Simulation summary

IrCuZn6 (space group #25)
functional: DFT-r2SCAN
crystal density: 10.00 g/cm^3
mean nearest-neighbour distance: 2.603 Å
a-axis lattice constant: 4.265 Å
b: 5.301 Å
unit cell dimension c: 4.758 Å
average nearest-neighbor distance at the 12-coordinate Cu site: 2.658 Å

B2Al5As4Bi3 (space group #160)
functional: DFT-PBEsol
V/N: 24 Å³/atom

Pb3CdS2Se2 (space group R3m), -1.5% biaxial strain in the (11-20) plane
functional: DFT-HSE06
V/N: 26 Å³/atom

MnCo3 (space group #166)
functional: SevenNet-0 (machine-learned potential)
formation energy: 0.0 eV atom⁻¹

LaAgSb (space group P63/mmc), on the lattice of LaCuSb
functional: DFT-r2SCAN
calculated energy gap: 0.0 eV

LaHfSbO6 (space group #149)
functional: PBEsol0
calculated min. direct gap: 5.862 eV
50th-percentile optical transition energy: 11.45 eV

Co2Ag3Al3 (space group #123), at 2.5 GPa
functional: r2SCAN+rVV10
density of states within about 0.2 eV of the Fermi energy: 0.355 states/eV per atom
spin polarization around the Fermi energy: -16.63 %
maximum local spin moment: 1.175 μ_B

Co2FePtNi4Pd4 (space group #1)
functional: PET-OMat-S (machine-learned potential)
formation energy: 0.0 eV atom⁻¹

C14 Nb2Co3Si
functional: DFT-PBEsol
remark: doubtful: two programs disagree under PBEsol
density of states within about 0.4 eV of the Fermi energy: 1.121 states/eV per atom

Ti2Ag (space group #69)
functional: HISS
calculated energy gap: 0.0 eV

WMo4Si3 (space group #140), shear strain of +0.75% between the [100] and [001] directions
functional: DFT-PBEsol
density of states within about 0.4 eV of the Fermi energy: 0.660 states/eV per atom
strain energy E_s: 0.269 meV per atom
shear stress σ_s: 0.824 GPa

Ba2CoHgO4 (space group #10)
functional: PET-OMat-S (machine-learned potential)
remark: without LO-TO splitting
highest Γ-point phonon frequency: 727 cm^-1

InAl5As4P2 (space group P3m1)
functional: DFT-r2SCAN
bulk modulus B_0: 77 GPa

CsUF6 (space group R-3)
functional: DFT-PBEsol
magnetic moment per atom: 0.1 μ_B/atom

Tl4CdHgSi2Se8 (space group #111), in the unit cell of Tl4CdHgSi2Te8
functional: DFT-PBEsol
remark: doubtful
absorption index k at 589 nm: 0.906

Sc4CoPt3 (space group #25)
functional: MACE-MPA-0 (machine-learned potential)
remark: doubtful: it relaxed to a cell whose proportions differ from the given one's by over 8%
bulk modulus B_0: 96 GPa